With HSE06, we obtain for a 2D sheet of BiTeCl (bismuth tellurium chloride) (remark: doubtful) an electron affinity χ of 4.0 eV.
Calculations on a 2D sheet of As$_2$Se$_3$ (arsenic(III) selenide) (biaxial strain ε$_∥$ = -1.2%) with rev-vdW-DF2 yield an electron affinity χ of 4.5 eV.
With rev-vdW-DF2, we obtain for a sheet of C3NH5Br an electron affinity χ of 2.8 eV.
With PBEsol, we obtain for a 2D sheet of SnS$_2$ (stannic sulfide) an electron affinity χ of 5.2 eV.
Calculations on a 2D sheet of SeSn$_2$Te with PBEsol yield an electron affinity χ of 3.5 eV.
Calculations on a 2D sheet of Bi$_4$GeSe$_8$Sn (biaxial strain ε$_∥$ = +1%) with r2SCAN+rVV10 (remark: doubtful) yield an electron affinity χ of 5.8 eV.
Calculations on a 2D sheet of Pt$_3$S$_2$Se$_2$Te$_2$ (biaxial strain ε$_∥$ = +2%) with r2SCAN yield an electron affinity χ of 4.4 eV.
With revTPSS, we obtain for a 2D sheet of MoS$_3$SeW (remark: doubtful) an electron affinity χ of 4.2 eV.